First-principles data

We ran SevenNet-l3i5 (machine-learned potential) on orthorhombic CuSnAlAs2 (Pmmm, orthorhombic) (remark: without LO-TO splitting) and found that its top zone-centre optical mode is 256 cm-1.
We ran PBE+D3(BJ) on orthorhombic SrPbSn2O6 (Amm2, orthorhombic) (+3% uniaxial deformation along [010], cell otherwise fixed) and found that its calculated lowest direct band-gap energy E_dir is 1.692 eV.
When tetragonal FeCo7 (P4/mmm, tetragonal) is calculated with GGA-PBEsol, the heat of formation is 0.02 eV atom⁻¹.
We ran PBE+U on monoclinic Sr2VAl3O8 (P21, monoclinic) and found that its average volume per atom is 14.7 Å^3/atom.
When monoclinic ordered AlP0.25Sb0.5As0.25 (Pm, monoclinic) is calculated with MACE-MPA-0 (machine-learned potential), the heat of formation is -0.33 eV atom⁻¹.
We ran GGA-PBEsol on zinc-blende AlP (F-43m) (+1.6% uniaxial strain along [110], other dimensions held) and found that its static relative permittivity is 10.6. Measurements on unstrained AlP (zincblende, F-43m) find a static permittivity of 9.8 (298 K).
When AlInN2 (Cm) is calculated with GGA-PBEsol, the electron band mass is 0.16 m_0.
When tetragonal ZrPbS (P4/nmm, tetragonal) (under biaxial strain of -4.5% in the (001) plane, other dimensions fixed) is calculated with r²SCAN+rVV10, the N(EF) is 0.351 states/eV per atom.
We ran GGA-PBE on corundum-type Ti2O3 (uniaxially strained by +1% along [11-20]) and found that its average lateral strain is -0.315 %.
When monoclinic ordered CdS0.25Se0.25Te0.5 (Pm, monoclinic) is calculated with SevenNet-0 (machine-learned potential) (remark: without LO-TO splitting), the top zone-centre optical mode is 226 cm-1.
We ran revPBE on orthorhombic FeMnF4 (Cmmm, orthorhombic) and found that its heat of formation is -2.26 eV atom⁻¹.
We ran revPBE on tetragonal Ge3C (P-4m2, tetragonal) and found that its average volume per atom is 17.8 Å^3/atom.